- gaseous Rh(SiH2Cl)Cl2(PF3)2: ωB97X-D3(BJ) (remark: a species has a lower, rearranged form) dipole moment 3.76 D
- substitutional Si on the Al site at the Σ5(310)[001] symmetric tilt grain boundary of CsCl-type RuAl, solute coverage 3.55 atoms/nm²: LAK + Landauer transport (remark: the same calculation in r2SCAN missed its lab check on pure metals' clean boundaries; may not be converged) specific resistance added to the clean boundary's 0.2 fΩ m², specific resistance 2.77 fΩ m², mean electron reflection probability 78.3 %, Landauer conductance per area 0.2823 ×10¹⁵ S/m²
- the reaction Al(C2H5)3* → Al(C2H5)2* + C2H5* on Al/Ni-terminated NiAl(110) precovered with 12.8 Al per nm², 0.94 nm² cell: RPBE//rev-vdW-DF2 (remark: an adsorbed state may be short-lived; no saddle, as the path falls straight to the products) energy of the proposed path's top above the adsorbed reactant 0.05 eV
- clean Ru(0001), C atom (in C2H5; bonded to 2 H and C, and to 3 Ru of the surface) of reacted GaEt3 (split into C2H5Ga (on Ru) and 2 × C2H5 (on Ru)), at a coverage of 0.99/nm²: r2SCAN+rVV10 (remark: other products may be lower) bond length C-H 1.15 Å, bond length C-C 1.54 Å, shortest bond length C-Ru (to the surface) 2.18 Å, longest bond length C-Ru (to the surface) 2.39 Å, height above the adsorbate-free surface's top heavy atom 1.7 Å
- gaseous PbO, name: lead monoxide: binary-encounter-Bethe (BEB) theory on Hartree-Fock orbitals with an ωB97M-V threshold (remark: not checked against measurements; its ionization threshold is unsure; too low, as an outer core shell is left out) total electron-impact ionization cross section at 70 eV 5.93 Å², total electron-impact ionization cross section at 100 eV 5.66 Å², total electron-impact ionization cross section at 200 eV 4.40 Å², total electron-impact ionization cross section at 500 eV 2.55 Å², total electron-impact ionization cross section at 1000 eV 1.54 Å²
- amorphous Al2O3 with 7.2 OH per nm², (diethylamino)trimethylsilane adsorbed, 1.11 nm² cell: r2SCAN+rVV10 (remark: one patch of a glass that a learned potential made; the slab has a lower form) shortest distance from the molecule's N to the surface's H 1.67 Å, elongation of the molecule's most stretched Si-N bond on adsorption 3 %, net Bader charge of the adsorbed molecule 0.07 e
- the gas-phase reaction Mo(tBu)F5 → MoF5 + tBu: a collision-limit estimate on ωB97M(2)//PBE0-D3(BJ) (remark: not checked against measurements) log10 of an upper bound on the high-pressure rate constant in s⁻¹ (200 °C) 8.9, log10 of an upper bound on the high-pressure rate constant in s⁻¹ (300 °C) 10.9, log10 of an upper bound on the high-pressure rate constant in s⁻¹ (400 °C) 12.3
- SrTiO<sub>3</sub> crystallized in a perovskite lattice, (110) film at -1% biaxial strain, space group Imm2, pseudocubic axes a ≤ b, single domain at 0 K and fixed strain: r2SCAN+rVV10 with PBEsol's Born charges and ε∞ (remark: this method missed its lab check; functionals disagree on whether it's polar; seems to include a switch that may be irreversible; the cell is polar, so this may be a frozen ferroelectric's response; r2SCAN+rVV10 missed a lab check of how strain shifts anatase's soft mode; omits the quantum motion that keeps real SrTiO3 non-polar) polarization induced by 1 MV/cm (normal to the film, in the softer sense) 28.50 μC/cm², energy density stored at 1 MV/cm (normal to the film, in the softer sense) 5.85 J/cm³
- BH<sub>3</sub> on OH/H-terminated Si(100)-(2×1), one of each per dimer, with the OH groups all on one side of the dimer row, non-dissociative adsorption, θ = 0.85 nm⁻²: r2SCAN+rVV10 shortest bond from adsorbate B to surface O 1.62 Å, largest change in B-H bond length on adsorption 0.029 Å
- otherwise H-covered Si(001)-2×1, reaction SiHCl(g) → SiHCl* (addition to dangling bonds; the Si atom bridges the two sites) at the two atoms of one dimer (bare Ge and bare Ge), 2.36 nm² cell: rev-vdW-DF2//r2SCAN+rVV10 (remark: r2SCAN+rVV10 missed its lab check on barriers; a barrierless path may exist) activation barrier (from the adsorbed state) 0.13 eV, transition-state energy (relative to the separated reactants) -1.56 eV
- rutile TiO2 [P42/mnm], Sb on Ti's site, with the pure elements as reservoirs: HSE06 (remark: a hybrid suits this metal reservoir poorly; not checked against measurements) formation energy with Fermi level in mid gap 4.65 eV, most stable charge with Fermi level in mid gap 1 e, formation energy with Fermi level at valence band top (charge +1) 2.95 eV, formation energy with Fermi level at valence band top (charge 0) 6.11 eV
- TaCp(CO)4 adsorbed on Al-terminated Al3Ta(110): rev-vdW-DF2 shortest bond from adsorbate Ta to surface Al 2.95 Å, shortest bond from adsorbate Ta to surface Ta 3.48 Å, shortest bond from adsorbate C to surface Ta 2.11 Å, shortest bond from adsorbate C to surface Al 2.29 Å, shortest bond from adsorbate O to surface Al 1.93 Å, longest Ta-C bond length within the adsorbate 2.54 Å
- substrate-free ZrO<sub>2</sub> film 6 cation layers thick, cut parallel to the (-111) plane of the monoclinic P21/c crystal, bare, doped with 2 N for O and 1 O vacancy per 44 Å² cell, dopants in the middle layers: one-shot HSE06 on r2SCAN+rVV10 orbitals and geometries (remark: not checked against measurements; the k-mesh can miss a band edge) ionisation energy (face with the higher vacuum level) 7.62 eV, ionisation energy (face with the lower vacuum level) 7.38 eV, electron affinity (face with the higher vacuum level) 3.34 eV, electron affinity (face with the lower vacuum level) 3.11 eV, computed band gap (counting any surface states) 4.3 eV
- LaPdSb [P6<sub>3</sub>/mmc, hexagonal], r2SCAN-relaxed structure: HSE06 (remark: without dispersion, so weakly bound layers or chains may lie too far apart; its Fermi surface is small, so slight doping could change this greatly) product ρλ of resistivity and mean free path (constant mean free path, along a) 123 ×10⁻¹⁶ Ω m², product ρλ of resistivity and mean free path (constant mean free path, along c) 349 ×10⁻¹⁶ Ω m², product ρλ of resistivity and mean free path (constant mean free path, from the conductivity's mean over directions) 157 ×10⁻¹⁶ Ω m²
- (10-10) face of β-Si<sub>3</sub>N<sub>4</sub> with 4.5 × 10¹⁴ NH<sub>2</sub>/cm² and 4.5 × 10¹⁴ NH/cm², recoil ejection of H from the surface, H recoil perpendicular to and away from the surface, outermost site, 1 H–N surface bond, cell area 1.32 nm², 0 K: r2SCAN+rVV10 on r2SCAN geometries (remark: not checked against measurements) frozen-atom removal energy (to take neutral H far away with every atom frozen) 4.82 eV
- dissociation of adsorbed SiH<sub>2</sub>Br into SiH<sub>2</sub>* and Br* on Si-terminated NbSi<sub>2</sub>(10-12): RPBE//rev-vdW-DF2 (remark: not checked against measurements) reaction energy (each species adsorbed separately) -0.55 eV